First-principles data

Compound, Symmetry, Case, Method, Mean outward relaxation of the nearest neighbours around the defect [Å], Maximum displacement of a host atom from its unrelaxed position [Å]
In2Ga4P3Sb3, Pmm2, "neutral Sb vacancy (site 2 of 2), 24-atom cell", r2SCAN meta-GGA, -0.306, 0.598
ZnTi4SiC2, P-6m2, "neutral V_Ti center (site 2 of 2), 32-atom simulation cell", GGA-PBE, 0.076, 0.111